Al_In in SrLa2InN [No. 10] (1/6 substitution) was studied in DFT-r2SCAN, where its substitution energy equals 0.9 eV.
Within DFT-PBEsol, a slab model of the (11-20) surface of GdB2 (≈8 Å thick, Gd → Y substitution at the outermost Gd sites) is found to have a density of states within about 0.2 eV of the Fermi level of 0.414 states/eV per atom, a spin polarisation near the Fermi level of -23.90 % and a largest spin moment on one atom of 6.990 μB.
FePd2Cu [No. 139] was studied in PET-OMat-S (machine-learned potential), where its elastic constant C44 equals 93.24 GPa, its Poisson's ratio (Hill average) equals 0.340, its longitudinal speed of sound in a polycrystal equals 4.800 km/s, its transverse speed of sound in a polycrystal equals 2.364 km/s and its elastic Debye temperature equals 329.4 K.
Within DFT-PBEsol, Au_Nb in palmierite-type Ba3Nb2O8 (1/4 substitution) (remark: doubtful: the moment doesn't fit the electron count, so bands are partly filled on this k-mesh) is found to have a computed widest gap near the Fermi level of 2.579 eV and a computed gap between filled and empty levels of 0.000 eV.
Within DFT-HSE06, Fe_Mn in Y2MnSe4 [No. 141] (1/4 substitution) (remark: doubtful: it includes the strain energy of another functional's geometry) is found to have a substitution energy of 0.9 eV.
Within DFT-HSE06, the (010) surface plane of CuCdAlS3 [No. 8] (5.7-Å-thick slab) is found to have an electron affinity of 3.7 eV.
Within r2SCAN+D3(BJ), As_Te (site 3 of 3) in Mo4S2Se3Te3 [No. 1] (1/6 substitution) is found to have a lattice constant a of 3.345 Å, a lattice constant b of 5.776 Å, a lattice constant c of 13.56 Å, a mean distance from the doped site to its 3 nearest neighbours of 2.536 Å and a change in volume per atom of -2.501 %.
Co_Pt (12-fold site) in Sc2Pt3CuSi4 [No. 115] (1/12 substitution) was studied in DFT-r2SCAN, where its density of states within about 0.4 eV of the Fermi level equals 0.452 states/eV per atom.
Hf substituting for V (site 1 of 2) in CaZrV2O8 [I-4m2] (1 in 6) was studied in HISS, where its computed widest gap near the Fermi level equals 4.493 eV, its computed gap between filled and empty levels equals 0.000 eV, its net spin moment of the cell equals 1 μB and its largest spin moment on one atom equals 0.176 μB.
The (100) surface plane of BaTiNiAs2 [No. 119] (10.0-Å-thick slab) was studied in DFT-PBEsol, where its net moment equals 0.1 μB per atom.
The (100) surface plane of HfTiNi2 [No. 11] (14.2-Å-thick slab) was studied in mBEEF, where its computed band gap equals 0.0 eV.
The (100) surface plane of SrZn3 [No. 59] (6.4-Å-thick slab) was studied in DFT-HSE06, where its computed band gap equals 0.0 eV.
Within DFT-HSE06, GaBN2 [No. 38] is found to have a hole mass (harmonic mean over directions) of 1.716 m_e.
Mg2VO4 [Fd-3m] was studied in DFT-r2SCAN, where its net moment equals 0.1 μB per atom.
Within DFT-HSE06, Na5AuBrCl3 [No. 8] is found to have an energy of mixing from Na5AuCl4 and Na5AuBr4 in the C2/m structure of 2.533 meV/atom.
CaGe2 [No. 164] was studied in DFT-r2SCAN, where its density of states within about 0.4 eV of the Fermi level equals 0.202 states/eV per atom.
Ru2PtNi [No. 160] was studied in SOGGA (remark: doubtful: it includes the strain energy of another functional's geometry), where its energy of formation equals 0.1 eV per atom.
Within r2SCAN+rVV10, Cu_Pd (site 3 of 4) in Pd20Te7 [No. 148] (1/20 substitution) (remark: doubtful: it includes the strain energy of another functional's geometry) is found to have a substitution energy of 0.6 eV.
Within v2-sregTM, the (100) surface plane of CaAuIn [No. 62] (7.3-Å-thick slab) is found to have a density of states within about 0.2 eV of the Fermi level of 0.617 states/eV per atom.
Within DFT-HSE06, neutral V_Al in Ti2Al [No. 189] (36-atom simulation cell, Al-rich chemical potentials) (remark: doubtful: it includes the strain energy of another functional's geometry) is found to have a defect formation energy of 3.8 eV.
Neutral Ni_Mg in MgNi4P2 [No. 136] (28-atom supercell) was studied in v2-sregTM, where its density of states within about 0.4 eV of the Fermi level equals 0.572 states/eV per atom.
The (100) surface of Cs2HfCl4Br2 [C2/m] (12.7 Å film) was studied in DFT-HSE06, where its ionization potential equals 6.9 eV.
Neutral V_Ta (site 1 of 2) in NaSr2Ta3O9 [No. 164] (30-atom supercell) was studied in BLYP, where its density of states within about 0.4 eV of the Fermi level equals 0.404 states/eV per atom.
A (0001) film of MoRu2 (about 13 Å thick, with Ni for the outermost Ru) was studied in HSE12s, where its computed band gap equals 0.0 eV.